{"compound": "LaYTi₂O₅S₂", "space_group": "I4mm, #107", "method": "r2SCAN", "volume [Å³/atom]": 15.5}
{"compound": "Mn2Co", "space_group": "I4/mmm", "method": "r2SCAN", "density [g/cm³]": 7.44, "energy above competing phases [meV/atom]": -81, "cohesive energy [eV/atom]": 3.94, "states at Fermi level [per eV per atom]": 0.15}
{"compound": "Ta₂OF₄", "space_group": "Im3̄m, #229", "method": "r2SCAN", "root-mean-square Fermi velocity [10⁵ m/s]": 2.52}
{"compound": "Li₃UO₃N", "space_group": "Immm, #71", "method": "r2SCAN", "computed least direct gap [eV]": 1.67}
{"compound": "Hf3Ni3Sb4", "space_group": "I-43d", "system": "temperature: 300, bands: hse06, carriers: electrons, doping: 19", "method": "AMSET without the carriers' screening of phonons (r²SCAN's bands fitted to HSE06's, with spin-orbit coupling)", "Seebeck coefficient with 10¹⁹ electrons per cm³ at 300 K by AMSET [μV/K]": -228, "peak power factor with electrons at 300 K by AMSET [μW/(cm K²)]": 23.1, "peak power factor with electrons at 300 K by AMSET along the best axis [μW/(cm K²)]": 23.1, "ratio of the best axis's peak power factor with electrons at 300 K by AMSET to the worst axis's at that doping": 1.0, "peak figure of merit with electrons at 300 K for an assumed lattice": 0.46}
{"compound": "CsCuTeSe₃", "space_group": "P2₁3, #198", "method": "r2SCAN", "shear modulus [GPa]": 4, "Young's modulus [GPa]": 11}
{"compound": "zinc-blende MgS", "method": "r²SCAN+rVV10", "bulk modulus [GPa]": 61, "experiment": "MgS (Fm-3m): bulk modulus 78.9 GPa"}
{"compound": "MgCu4As2", "space_group": "P42/mnm", "method": "r2SCAN", "spin polarisation of the current, negative for the minority spin [%]": 0.00, "lowest plasma frequency of any direction [eV]": 2.54, "highest plasma frequency of any direction [eV]": 4.13, "resistivity times mean free path [10⁻¹⁶ Ω m²]": 30.9, "resistivity times mean free path, along the best axis [10⁻¹⁶ Ω m²]": 18.4, "resistivity times mean free path, along the worst axis [10⁻¹⁶ Ω m²]": 47.0}